Simulation summary

With r2SCAN, we obtain for LaBi2O4Cl (P4/mmm) a cell volume per atom of 17.9 Å³ per atom. With r2SCAN, we obtain for intermetallic TiMnIrAl (#119) a cell volume per atom of 14.4 Å³ per atom. With r2SCAN+rVV10, we obtain for FrHCl6 (C2/m) a cell volume per atom of 28.1 Å³ per atom. Calculations on FrAgPuSe3 (francium silver plutonium selenide) (#63) with r2SCAN+rVV10 yield a cell volume per atom of 30.6 Å³ per atom. Calculations on intermetallic Ba2Au3Sn4Bi (#115) with r2SCAN yield a cell volume per atom of 28.1 Å³ per atom. With r2SCAN+U, we obtain for Ba2 Co1 La2 O12 W2 (#166) a cell volume per atom of 13.4 Å³ per atom. Calculations on WMnPt4 (P4/mmm) with r2SCAN yield a cell volume per atom of 15.1 Å³ per atom. With r2SCAN, we obtain for Y2Rh5Ga2Sb (yttrium rhodium gallium antimonide) (#127) a cell volume per atom of 17.1 Å³ per atom.